DFT results

When rhombohedral Al2BaSb2O7 (R32, #155) is calculated with HSE, the computed smallest direct band-gap energy Eg,dir is 4.74 eV.
When hexagonal Al3IrPa2 (P63/mmc, #194) is calculated with r²SCAN, the theoretical density is 10.87 g/cm3, the energy above the convex hull of competing phases is 13 meV per atom, the cohesive energy (E_coh) is 5.75 eV/atom and the Fermi-level density of states is 0.48 per eV per atom.
We ran r²SCAN on orthorhombic RuAuLaO4 (Pmc21, #26) and found that its average volume per atom is 14.6 Å^3/atom.
We ran r²SCAN on the (01-12) facet of rhombohedral Co15Cr2Sm2 (R-3m, #166) and found that its surface energy γ is 1.83 J/m2.
We ran r2SCAN+rVV10 on tetragonal GaNiSbS4 (P-42m, #111) and found that its average volume per atom is 23.5 Å^3/atom.
We ran r²SCAN on tetragonal PtCo2V (I-4m2, #119) and found that its net magnetization is 0.54 μB/atom.
We ran r2SCAN+rVV10 on the (1 0 0) facet of monoclinic MgCN2 (magnesium cyanamide) (C2/m, #12) and found that its surface energy γ is 2.31 J/m2.
We ran PBEsol+DMFT at 600 K with a fixed double counting, paramagnetic on tetragonal Al6CdCu2Fe5Mg2 (P4/mmm, #123) (double counting: fixed, bands: pbesol, kelvin: 600) and found that its DMFT bandgap Eg in the PM phase is 0.0 eV, its m*/m_DFT from DMFT is 1.86, its DMFT electronic specific heat coefficient per formula unit is 79.4 mJ/(mol K²), its largest dynamically screened local magnetic moment along a single axis in the paramagnetic phase (DMFT) is 0.91 μ_B and its largest unscreened (instantaneous) local moment along one axis within DMFT is 1.86 μ_B.
We ran r²SCAN on the (10-12) facet of hexagonal Ru3B (P6322, #182) (remark: perhaps lowered by a distortion) and found that its surface energy γ is 1.98 J/m2.
We ran r2SCAN+U on trigonal CoBaO2 (P3121, #152) and found that its maximum spin polarization of the current over all directions is 0.00 %, its maximum altermagnetic splitting ΔE_max is 0.00 eV and its average altermagnetic (AM) splitting of opposite-spin bands is 0.000 eV.
We ran r²SCAN on rhombohedral PbTcNa2 (R3m, #160) and found that its average volume per atom is 25.4 Å^3/atom.
When SrLa5Ni2N6 (P4/mmm) is calculated with r²SCAN, the average volume per atom is 17.7 Å^3/atom.